DFT results

1. amorphous SiO2 with 4.1 OH per nm², band of the antisymmetric C-H stretch of CH3 bonded to N (the higher in wavenumber of 2 such; one mode per cell) at the reacting site after the step (O)2Hf(NEtMe)2* + H2O → (O)2Hf(NEtMe)(OH)* + HNEtMe (earlier: Hf(NEtMe)4 binds at O-H and loses NEtMe as HNEtMe, then the grafted group loses NEtMe as HNEtMe to another O-H), 1.5 nm² cell: GGA-PBEsol (remark: such values missed their lab check in r2SCAN+rVV10; one small patch, and a learned potential made the glass; the product may have lower forms) harmonic wavenumber 3010 cm-1